Computed values

Task: estimate the PET-OMat-S (machine-learned potential) result for YDy (P-6m2, hexagonal) (+1.6% uniaxial strain along [0001]).
Answer: strain energy 1.189 meV per atom and uniaxial stress (tension positive) 0.755 GPa

Task: estimate the Stillinger-Weber (force field) result for Cd2HgZnSe4 (Cm) (-2% biaxial strain in the (001) plane).
Answer: strain energy 6.619 meV per atom and mean in-plane stress (negative in compression) -2.019 GPa

Q: What does rigid-ion Morse (force field) give for Ba3ZrTi2O9 (P4mm) (-2% biaxial strain in the (001) plane) (remark: doubtful)?
A: The strain energy is 10.71 meV per atom and the mean in-plane stress (negative in compression) is -6.584 GPa.

Q: What does r²SCAN give for SnTi2Ba3O9 (Cmmm, orthorhombic) (+1.2% uniaxial strain along [100])?
A: The strain energy is 1.651 meV per atom and the uniaxial stress (tension positive) is 3.319 GPa.

Q: What does GGA-PBE give for CdPbS2 (Cm, monoclinic) (-0.75% uniaxial strain along [001])?
A: The strain energy is 0.250 meV per atom and the uniaxial stress (tension positive) is -0.423 GPa.

Task: estimate the PBE+D3 result for SnBaO2 (P4mm, tetragonal) (-2.25% biaxial strain in the (001) plane, other dimensions held).
Answer: strain energy 11.73 meV per atom and mean in-plane stress (negative in compression) -4.312 GPa

Q: What does r2SCAN+D3(BJ) give for CdCl2 (R-3m, rhombohedral) (-1.5% biaxial strain in the (0001) plane)?
A: The strain energy is 2.983 meV per atom and the mean in-plane stress (negative in compression) is -1.098 GPa.

Task: estimate the PET-OMAD-S (machine-learned potential) result for Al2Ga2N3As (Cm, monoclinic) (-0.75% uniaxial strain along [001]).
Answer: strain energy 0.495 meV per atom and uniaxial stress (tension positive) -1.492 GPa

Task: estimate the LDA result for B1 InN (+0.75% uniaxial strain along [001]).
Answer: strain energy 0.440 meV per atom and uniaxial stress (tension positive) 1.629 GPa

Task: estimate the GGA-PBE result for In8PAs7 (R3) (+0.75% uniaxial strain along [1-100]).
Answer: strain energy 0.279 meV per atom and uniaxial stress (tension positive) 0.473 GPa

Task: estimate the Stillinger-Weber (force field) result for ZnCdSeTe (Pmm2) (+2% uniaxial strain along [010]).
Answer: strain energy 2.185 meV per atom and uniaxial stress (tension positive) 1.278 GPa

Task: estimate the MACE-MPA-0 (machine-learned potential) result for Ru2IrCo (P3m1) (-1% biaxial strain in the (0001) plane).
Answer: strain energy 6.101 meV per atom and mean in-plane stress (negative in compression) -7.454 GPa

Q: What does bond-order (force field) give for wurtzite CdTe (P63mc, hexagonal) (-1% uniaxial strain along [1-100])?
A: The strain energy is 0.465 meV per atom and the uniaxial stress (tension positive) is -0.412 GPa.

Q: What does GGA-PBE give for ordered Cd0.25Zn0.75O (Amm2, orthorhombic) (+4.5% biaxial strain in the (001) plane, other dimensions held)?
A: The strain energy is 36.48 meV per atom and the mean in-plane stress (negative in compression) is 9.003 GPa.

Task: estimate the PET-OMat-S (machine-learned potential) result for Mo5B6 (Cmmm, orthorhombic) (+3% biaxial strain in the (010) plane, other dimensions held).
Answer: strain energy 35.26 meV per atom and mean in-plane stress (negative in compression) 17.75 GPa

Q: What does PET-OMat-S (machine-learned potential) give for NiAs-type MoN (P63/mmc) (+4.5% uniaxial strain along [11-20])?
A: The strain energy is 22.45 meV per atom and the uniaxial stress (tension positive) is 15.28 GPa.